Simulation summary

BSZr2 MAX phase by DFT (PBEsol) -> enthalpy of formation -1.30 eV atom⁻¹
rhombohedral AlIn5Sb6 (space group No. 146) by MS-B86bl (remark: doubtful: it includes the strain energy of another functional's geometry) -> enthalpy of formation -0.11 eV atom⁻¹
rhombohedral Al3In2N5 (space group No. 160), +2% biaxial strain in the (0001) plane, other dimensions held by HSE06 hybrid DFT -> computed E_gap 2.07 eV
trigonal Cd5HgTe6 (space group No. 156) by DFT (PBEsol) -> V/N 34.2 A^3/atom
tetragonal AuCuMg2 (space group No. 123), on the lattice of Mg2AuAg by DFT (PBEsol) -> density of states N(E) averaged over approximately EF ± 0.2 eV 0.305 states/eV per atom, average vF 11.03 10⁵ m/s, unscreened plasma energy averaged over polarisation directions 8.030 eV, in-plane Drude plasma frequency 8.059 eV, c-axis Drude plasma frequency 7.970 eV, directionally averaged resistivity–mean free path product 9.343 10⁻¹⁶ Ω m²
hexagonal strontium disilicide (space group No. 194) by PBEsol+D3(BJ) -> density of states N(E) averaged over approximately EF ± 0.2 eV 0.288 states/eV per atom
orthorhombic GeSi2VW2 (space group No. 65), on the lattice of Ti2VSi2Ge by HSE03 -> computed E_gap 0.00 eV
KTaO3 (space group Pm-3m), -1.5% biaxial strain in the (110) plane by WC -> strain energy per atom 7.669 meV/atom, average in-plane stress (tensile positive) -6.593 GPa